When holes in monoclinic Cu2HfTe3 (No. 12) is calculated with r2SCAN + spin-orbit coupling (remark: The undoped crystal's own electrons and holes change the coefficient by 10 μV/K or more up to 10¹⁹ per cm³ at 300 K, up to 10¹⁹ at 600 K and up to 10²⁰ at 900 K, and the second set's often at heavier doping and lower temperature too. Those values, of which some even have their sign reversed, hang on the gap, and on giving electrons and holes the same relaxation time. r2SCAN usually makes a gap too narrow. HSE06 gives these bands a gap of 0.41 eV), the Seebeck coefficient α for a doping density of 1e+18/cm³ at 900 K is -5 μV/K, the Seebeck coefficient α for a doping density of 1e+19/cm³ at 900 K is 15 μV/K, the Seebeck coefficient α for a doping density of 1e+20/cm³ at 900 K is 115 μV/K and the Seebeck coefficient α for a doping density of 1e+21/cm³ at 900 K is 78 μV/K.

When conduction electrons in rhombohedral Ba4PdO6 (No. 167) is calculated with HSE06 + spin-orbit coupling, the Seebeck coefficient α for a doping density of 1e+18/cm³ at 900 K is -812 μV/K, the Seebeck coefficient α for a doping density of 1e+19/cm³ at 900 K is -614 μV/K, the Seebeck coefficient α for a doping density of 1e+20/cm³ at 900 K is -415 μV/K and the Seebeck coefficient α for a doping density of 1e+21/cm³ at 900 K is -213 μV/K.

We ran r2SCAN + spin-orbit coupling on holes in tetragonal RbCaAs (No. 129) and found that its Seebeck coefficient α for a doping density of 1e+18/cm³ at 900 K is 863 μV/K, its Seebeck coefficient α for a doping density of 1e+19/cm³ at 900 K is 665 μV/K, its Seebeck coefficient α for a doping density of 1e+20/cm³ at 900 K is 467 μV/K and its Seebeck coefficient α for a doping density of 1e+21/cm³ at 900 K is 270 μV/K.

We ran HSE06 + spin-orbit coupling on holes in LuWO4Cl (P-1) and found that its Seebeck coefficient α for a doping density of 1e+18/cm³ at 900 K is 766 μV/K, its Seebeck coefficient α for a doping density of 1e+19/cm³ at 900 K is 568 μV/K, its Seebeck coefficient α for a doping density of 1e+20/cm³ at 900 K is 369 μV/K and its Seebeck coefficient α for a doping density of 1e+21/cm³ at 900 K is 164 μV/K.

We ran r2SCAN + spin-orbit coupling on electrons in MgZn3Se4 (I-42m) and found that its Seebeck coefficient α for a doping density of 1e+18/cm³ at 900 K is -400 μV/K, its Seebeck coefficient α for a doping density of 1e+19/cm³ at 900 K is -211 μV/K and its Seebeck coefficient α for a doping density of 1e+20/cm³ at 900 K is -74 μV/K.

When conduction electrons in orthorhombic PZO (No. 32) is calculated with r2SCAN + spin-orbit coupling, the Seebeck coefficient α for a doping density of 1e+18/cm³ at 900 K is -626 μV/K, the Seebeck coefficient α for a doping density of 1e+19/cm³ at 900 K is -428 μV/K, the Seebeck coefficient α for a doping density of 1e+20/cm³ at 900 K is -236 μV/K and the Seebeck coefficient α for a doping density of 1e+21/cm³ at 900 K is -78 μV/K.

We ran HSE06 + spin-orbit coupling on conduction electrons in monoclinic silver fluorosilicate (No. 12) and found that its Seebeck coefficient α for a doping density of 1e+18/cm³ at 900 K is -562 μV/K, its Seebeck coefficient α for a doping density of 1e+19/cm³ at 900 K is -365 μV/K and its Seebeck coefficient α for a doping density of 1e+20/cm³ at 900 K is -179 μV/K.

When holes in hexagonal LuPdAs (No. 189) is calculated with r2SCAN + spin-orbit coupling (remark: The undoped crystal's own electrons and holes change the coefficient by 10 μV/K or more up to 10²⁰ per cm³ at 300 K, up to 10²¹ at 600 K and up to 10²¹ at 900 K, and the second set's often at heavier doping and lower temperature too. Those values, of which some even have their sign reversed, hang on the overlap, and on giving electrons and holes the same relaxation time. r2SCAN can close a real gap. HSE06 gives these bands no gap), the Seebeck coefficient α for a doping density of 1e+18/cm³ at 900 K is -3 μV/K, the Seebeck coefficient α for a doping density of 1e+19/cm³ at 900 K is -2 μV/K, the Seebeck coefficient α for a doping density of 1e+20/cm³ at 900 K is 4 μV/K and the Seebeck coefficient α for a doping density of 1e+21/cm³ at 900 K is 38 μV/K.

We ran r2SCAN + spin-orbit coupling on holes in Zn4P6ON12 (I-43m) and found that its Seebeck coefficient α for a doping density of 1e+18/cm³ at 900 K is 833 μV/K, its Seebeck coefficient α for a doping density of 1e+19/cm³ at 900 K is 635 μV/K, its Seebeck coefficient α for a doping density of 1e+20/cm³ at 900 K is 437 μV/K and its Seebeck coefficient α for a doping density of 1e+21/cm³ at 900 K is 238 μV/K.

We ran HSE06 + spin-orbit coupling on holes in tetragonal Ba2Ca2BiAsO (No. 107) and found that its Seebeck coefficient α for a doping density of 1e+18/cm³ at 900 K is 63 μV/K, its Seebeck coefficient α for a doping density of 1e+19/cm³ at 900 K is 268 μV/K and its Seebeck coefficient α for a doping density of 1e+20/cm³ at 900 K is 135 μV/K.

We ran HSE06 + spin-orbit coupling on conduction electrons in tetragonal barium tritelluride (No. 113) and found that its Seebeck coefficient α for a doping density of 1e+18/cm³ at 900 K is -661 μV/K, its Seebeck coefficient α for a doping density of 1e+19/cm³ at 900 K is -467 μV/K, its Seebeck coefficient α for a doping density of 1e+20/cm³ at 900 K is -278 μV/K and its Seebeck coefficient α for a doping density of 1e+21/cm³ at 900 K is -120 μV/K.

When conduction electrons in tetragonal LaZnPO (No. 129) is calculated with HSE06 + spin-orbit coupling, the Seebeck coefficient α for a doping density of 1e+18/cm³ at 900 K is -501 μV/K, the Seebeck coefficient α for a doping density of 1e+19/cm³ at 900 K is -306 μV/K and the Seebeck coefficient α for a doping density of 1e+20/cm³ at 900 K is -139 μV/K.